First-principles data

r2SCAN+rVV10 gives monoclinic CsSnTe2 (#12) a B0 of 13 GPa. r2SCAN gives Pt2MnAl (P4/mmm) a D_calc of 13.52 g/cm^3, a cohesive energy of the solid of 5.46 eV per atom and a total DOS at the Fermi energy of 0.181 per eV per atom.